## Fr₂Li₃Br₅ (space group C2/m, #12)
PET-MAD-S 1.6+D3(BJ) (machine-learned potential) results
VRH shear modulus G: 8.32 GPa
Young's modulus E in the Hill approximation: 21.48 GPa
ω_max(Γ) of the simulation cell: 343.4 1/cm
Poisson's ratio from the Hill-averaged bulk and shear moduli: 0.290
longitudinal wave speed cL in a polycrystal: 2.478 km s⁻¹
polycrystalline transverse sound velocity: 1.348 km s⁻¹

## ScHfCu₂ (space group I4/mmm, #139)
LAK results
remark: doubtful: it includes the strain energy of another functional's geometry
heat of formation: -0.12 eV/atom

## Ba₂SrCaAu (space group P4/mmm, #123)
GGA-PBEsol results
basal-plane ρλ: 34.72 10⁻¹⁶ Ω m²
ρ0 × λ (∥ c): 32.08 10⁻¹⁶ Ω m²
Poisson's ratio from the Hill-averaged bulk and shear moduli: 0.286
longitudinal wave speed cL in a polycrystal: 2.763 km s⁻¹
polycrystalline transverse sound velocity: 1.513 km s⁻¹
Debye temperature from elastic wave velocities: 139.2 K

## PbGe3 (space group P-4m2)
GGA-PBEsol results
density of states N(E) averaged over approximately EF ± 0.2 eV: 0.124 states/eV per atom
VRH shear modulus G: 27.12 GPa
Young's modulus E in the Hill approximation: 69.20 GPa
second-order elastic constant C11: 88.79 GPa
second-order elastic constant C12: 27.07 GPa
second-order elastic constant C13: 38.34 GPa

## ordered Mg₀.₇₅Hg₀.₂₅S (space group Cmmm, #65)
TPSS results
volume per atom: 18.9 Å³ per atom

## Sc₈Zr₂ZnIn (space group I4/mmm, #139)
MACE-MPA-0 (machine-learned potential) results
remark: without LO-TO splitting
maximum zone-center phonon frequency (no LO-TO splitting): 198 1/cm

## MgVGe (space group P4/nmm, #129), at p = 2 GPa
HSE results
density of states N(E) averaged over approximately EF ± 0.2 eV: 0.431 states/eV per atom

## MoIr₃ (space group P6₃/mmc, #194), +2.4% equibiaxial strain in (11-20)
HSE results
density of states N(E) averaged over approximately EF ± 0.2 eV: 0.445 states/eV per atom
ΔE vs. the undeformed cell: 39.73 meV atom⁻¹
mean biaxial stress (tension positive): 17.88 GPa